DFT results

At the r2SCAN+rVV10 level, the band of the torsion of OH bonded to Si (mixed with the motion of the slab's own bonds; one mode per cell) at the reacting site after the step O-H* + SiMe3Cl → O-SiMe3* + HCl on amorphous SiO2 with 4.1 OH per nm² (1.5 nm² cell) (remark: one small patch, and a learned potential made the glass; the product may have lower forms; less sure, as it couples to atoms that were held) shows a share of the named motion in the band of 43 %.
At the r2SCAN+rVV10 level, the band of the rock of CH3 bonded to Si (the 2nd highest in wavenumber of 3 such; 2 modes per cell) at the reacting site after the step N-H* + SiMe3(NMe2) → N-SiMe3* + HNMe2 on Si(100)-(2×1), with one NH2 and one H on each dimer, and every NH2 on the same side of the row (1.2 nm² cell) (remark: the product may have lower forms) shows a share of the named motion in the band of 70 %.
At the r2SCAN+rVV10 level, the band of the antisymmetric Hf-O stretch of OH bonded to two Hf (mixed with the skeletal bend at Hf bonded to seven O; one mode per cell) at the reacting site after the step O-H* + HfI4 → O-HfI3* + HI on hydroxylated (-111) surface of monoclinic HfO2 with 2.3 terminal OH/nm² and 2.3 bridging OH/nm² (simulation cell of 1.3 nm²) (remark: the product may have lower forms; less sure, as it couples to atoms that were held) shows a share of the named motion in the band of 60 %.